We ran r2SCAN+rVV10 on AlVSi30C32 [P-43m, #215] and found that its bulk modulus K is 226 GPa.
We ran r2SCAN+U+rVV10 on GeMoO5 [P4/n, #85] and found that its bulk modulus K is 55 GPa.
When BiGeTe2 [P-3m1, #164] is calculated with r2SCAN+rVV10, the bulk modulus K is 32 GPa.
When PbHfO4 [Cmmm] is calculated with DFT-r2SCAN, the bulk modulus K is 183 GPa.
When Al2Ir3Ru2ZrHf2LiSi [P3m1, #156] is calculated with DFT-r2SCAN, the bulk modulus K is 206 GPa.
We ran DFT-r2SCAN on Al2Li2SiAs4 [Pnma, #62] and found that its bulk modulus K is 59 GPa.
When BaCa3Te4O16 [P2] is calculated with DFT-r2SCAN, the bulk modulus K is 86 GPa.
We ran DFT-PBEsol on Y3Sb [P42/n, #86] and found that its bulk modulus K is 60 GPa.
We ran r2SCAN+D4 on GeSi4H2 [P-3m1, #164] and found that its bulk modulus K is 35 GPa.
We ran r2SCAN+U on K2MnAs2O7 [P-421m] and found that its bulk modulus K is 43 GPa.
We ran r2SCAN+rVV10 on TaSiSe [P4/nmm, #129] and found that its bulk modulus K is 68 GPa.
When Fe2SbTe3 [P21, #4] is calculated with DFT-r2SCAN, the bulk modulus K is 33 GPa.
When LiNa3Si3B9 [R-3m, #166] is calculated with DFT-r2SCAN, the bulk modulus K is 79 GPa.
When Hf2(BO4)(PO4) [I-4] is calculated with DFT-r2SCAN, the bulk modulus K is 267 GPa.
When Zr8Ge8Sb2AsTe5 [P4mm] is calculated with DFT-r2SCAN, the bulk modulus K is 97 GPa.
When TiP-type ZrAs is calculated with DFT-r2SCAN, the bulk modulus K is 126 GPa.
We ran r2SCAN+U on Pb2BaF6 [Pnma, #62] and found that its bulk modulus K is 53 GPa.
When MgInAlAs2Te [P63mc] is calculated with r2SCAN+rVV10, the bulk modulus K is 55 GPa.
We ran DFT-r2SCAN on LaCaGe3 [Fddd, #70] and found that its bulk modulus K is 53 GPa.
We ran DFT-r2SCAN on InYS2 [R-3m, #166] and found that its bulk modulus K is 47 GPa.
We ran r2SCAN+rVV10 on Li6Cd2ZnSi3Se12 [I-4] and found that its bulk modulus K is 39 GPa.
When Bi4Ti3O12 [I-43d] is calculated with DFT-r2SCAN, the bulk modulus K is 44 GPa.
We ran r2SCAN+rVV10 on GaBe2CuTe4 [I-4, #82] and found that its bulk modulus K is 60 GPa.
We ran DFT-r2SCAN on RePt [P-6m2] and found that its bulk modulus K is 348 GPa.
We ran DFT-r2SCAN on Ga2ZnTi [P42/mmc, #131] and found that its bulk modulus K is 119 GPa.
When SnMg2SiN4 [Pc, #7] is calculated with r2SCAN+rVV10, the bulk modulus K is 159 GPa.
We ran DFT-r2SCAN on KSi18C18H12Br [P312, #149] and found that its bulk modulus K is 52 GPa.
When Ta2AgLaO7 [P4122, #91] is calculated with DFT-r2SCAN, the bulk modulus K is 179 GPa.
We ran DFT-r2SCAN on A15 Nb3Ge and found that its bulk modulus K is 184 GPa.
When ilmenite-type ZnGeO3 [R-3, #148] is calculated with r2SCAN+rVV10, the bulk modulus K is 202 GPa.
When ReBaO3 [Pm-3m, #221] is calculated with DFT-r2SCAN, the bulk modulus K is 194 GPa.
We ran DFT-r2SCAN on Y4CaO4TeF4 [P4/mmm, #123] and found that its bulk modulus K is 103 GPa.